Computed values

r2SCAN molecular dynamics predicts that the recoil ejection of MoS from the surface of clean Mo(110) surface after addition of 7.2 S/nm² (kick along the outward normal to the group MoS as a whole with ligands that it shared with its neighbours, which has 10 Mo-Mo, 1 Mo-S and 3 S-Mo bonds to the surface and whose Mo lies 1.72 Å below the highest atom, 0.84 nm² cell at 0 K, one trajectory after a recoil of 11.58 eV) has a restoring force on MoS at 13.98 fs of 5.13 eV/Å, a restoring force on MoS at 27.99 fs of 4.12 eV/Å, a restoring force on MoS at 43.03 fs of 2.77 eV/Å, a restoring force on MoS at 60.42 fs of 2.28 eV/Å, a restoring force on MoS at 84.27 fs of 2.00 eV/Å and a restoring force on MoS at 108.74 fs of 1.46 eV/Å.